Calculated properties

compound & symmetry & system & method & result \\
\hline
(1 0 1) monoclinic SrAg$_{2}$GeF$_{8}$ surface & P2/m & top layer F, then F & r2SCAN & outward relaxation of surface F atoms relative to the slab center -0.72 angstrom \\
TaNiB & Cmcm & (010) surface, ending in Ni over Ta & r2SCAN & outward relaxation of surface Ni atoms relative to the slab center -0.04 angstrom \\
(10$\bar{1}$4) calcite-type AlBO$_{3}$ surface & R$\bar{3}$c & top layer O, then AlBO & r2SCAN & outward relaxation of surface O atoms relative to the slab center -0.01 angstrom \\
(0 1 0) orthorhombic Y$_{2}$Pd surface & Pnma & top layer Y$_{2}$Pd, then Y$_{2}$Pd & r2SCAN & outward relaxation of surface Pd atoms relative to the slab center -0.45 angstrom \\
Pr4N2Te3 & Pnma & (011) surface, ending in Te over Pr & r²SCAN+rVV10 & outward relaxation of surface Te atoms relative to the slab center -0.25 angstrom \\
(1 0 0) cubic MgNi$_{2}$Sn surface & Fm$\bar{3}$m & top layer a half-occupied layer of Ni, then MgSn & r2SCAN & outward relaxation of surface Ni atoms relative to the slab center -0.34 angstrom \\
(01$\bar{1}$2) rhombohedral Na$_{2}$Hf(OH)$_{6}$ surface & R$\bar{3}$ & top layer H, then O and Na & r²SCAN+rVV10 & outward relaxation of surface H atoms relative to the slab center 0.11 angstrom \\
(2 0 $\bar{1}$) monoclinic MnTa$_{2}$Se$_{6}$ surface & C2/m & top layer Se, then 2 Se & r²SCAN+rVV10 & outward relaxation of surface Se atoms relative to the slab center 0.00 angstrom \\